Simulation summary

cubic BAs (F-43m); PET-OMAD-S (machine-learned potential); HV (empirical estimate): 16.27 GPa; longitudinal sound speed in the polycrystalline material: 7.290 km s⁻¹; transverse sound velocity vt of the polycrystalline aggregate: 4.542 km s⁻¹; Debye temperature (elastic): 623.8 K; vs measured: microindentation hardness = 19 GPa (sphalerite, approximate value), Debye temperature = 800 K (zincblende)
InB3N4 (#215); PET-OMAD-S (machine-learned potential); HV (empirical estimate): 23.64 GPa; longitudinal sound speed in the polycrystalline material: 9.521 km s⁻¹; transverse sound velocity vt of the polycrystalline aggregate: 5.446 km s⁻¹; Debye temperature (elastic): 901.0 K